[DFT (PBEsol)] zinc-blende gallium antimonide, under 2 GPa pressure: enthalpy relative to the R-3m phase = -214.0 meV/atom